DFT results

PtAl2 [Fm-3m, cubic], fluorite structure, [100] tension at a constant hydrostatic pressure of 8 GPa, other stress components relaxed, stress and strain relative to the hydrostatic state by r²SCAN (remark: past the first instability in r2SCAN) → volumetric strain at a tensile strain of 55% 15.0 %, volumetric strain at a tensile strain of 57.5% 15.9 %, volumetric strain at a tensile strain of 60% 16.8 %, volumetric strain at a tensile strain of 62.5% 17.7 %, volumetric strain at a tensile strain of 65% 18.5 %